DFT results

SrCl2(111)/SiO2(100) [P4_32_12] interface by r²SCAN+rVV10 -> shortest nearest-neighbour distance across the interface 2.06 angstrom
Cu(111)/Sc2C(0001) interface by r²SCAN+rVV10 -> shortest nearest-neighbour distance across the interface 2.58 angstrom, CPD 0.732 eV
ZrTe2(0001)/AlN(10-10) interface by r²SCAN+rVV10 -> shortest nearest-neighbour distance across the interface 2.94 angstrom, dipole-induced potential shift at the interface -0.119 eV
Ir(100)/BaSnO3(100) interface, lattice match 2 by r²SCAN+rVV10 -> shortest nearest-neighbour distance across the interface 2.08 angstrom, dipole-induced potential shift at the interface 0.968 eV
BaO(100)/SiC(100) [F-43m] interface by r²SCAN+rVV10 -> shortest nearest-neighbour distance across the interface 2.82 angstrom
hexagonal Co(10-11)/MgTiO3(0001) interface, lattice match 2 by r²SCAN+rVV10 -> shortest nearest-neighbour distance across the interface 2.15 angstrom, dipole-induced potential shift at the interface 2.15 eV
LaZn5(11-21)/BaAgSb(10-10) interface by r²SCAN+rVV10 -> shortest nearest-neighbour distance across the interface 2.66 angstrom, dipole-induced potential shift at the interface 0.0253 eV
Fm-3m Ag(111) on F-43m BAs(111)A, fit 3 by r²SCAN+rVV10 -> shortest nearest-neighbour distance across the interface 2.25 angstrom, dipole-induced potential shift at the interface 0.315 eV
SrO(100)/BiAlO3(11-20) interface by r²SCAN+rVV10 -> shortest nearest-neighbour distance across the interface 2.19 angstrom
TiN(100)/Cs2GeF6(110) interface by r²SCAN+rVV10 -> shortest nearest-neighbour distance across the interface 2.24 angstrom, dipole-induced potential shift at the interface 0.677 eV
I4/mmm Gd2BiO2(101) on F-43m BeS(110) by r²SCAN+rVV10 -> shortest nearest-neighbour distance across the interface 1.54 angstrom, dipole-induced potential shift at the interface -1.65 eV
P6222 CrSi2(10-10) on R3m GeTe(11-20) by r²SCAN+rVV10 -> shortest nearest-neighbour distance across the interface 2.45 angstrom